Computed values

1. Cl-terminated Si(100)-(2×1) (one Cl per dimer atom), one impact of a neutral 25 eV F atom, incident along the normal, aimed at a point 0.1 Å from the highest Si atom, on a line that passes 0.75 Å from Cl 1.9 Å above the top and 0.10 Å from Si at the top, slab at 0 K, at the moment of the greatest force on the projectile: RPBE on r2SCAN geometries (remark: not checked against measurements; one trajectory, not a mean) relative potential energy (reference: substrate at rest, projectile far from the surface) 9.72 eV
2. bare α-SiO₂ (quartz) (0001), siloxane-closed, one impact of a neutral 50 eV Ar atom, incident along the normal, on a line that passes 1.66 Å from O at the top and 1.59 Å from O 0.2 Å below the top, slab at 0 K, at the moment of the greatest force on the projectile: DFT-r2SCAN (remark: not checked against measurements; one trajectory, not a mean) relative potential energy (reference: substrate at rest, projectile far from the surface) 20.54 eV
3. F- and NH-containing amorphous Si₃N₄ after atomic rearrangement, one impact of a neutral 25 eV He atom, incident along the normal, on a line that passes 1.77 Å from H 0.7 Å above the top and 1.30 Å from N at the top, slab at 0 K, at the moment of the greatest force on the projectile: PBEsol on r2SCAN geometries (remark: not checked against measurements; one trajectory, not a mean; a learned potential made the glass) relative potential energy (reference: substrate at rest, projectile far from the surface) 13.52 eV
4. adsorbate-free monoclinic HfO₂(1̄11), one impact of a neutral 50 eV Ar atom, incident at 75° from the normal, on a line that passes 1.67 Å from Hf 0.9 Å below the top and 1.94 Å from O 0.4 Å below the top, slab at 0 K, at the moment of the greatest force on the projectile: HSE06 on r2SCAN geometries (remark: not checked against measurements; one trajectory, not a mean) relative potential energy (reference: substrate at rest, projectile far from the surface) 5.90 eV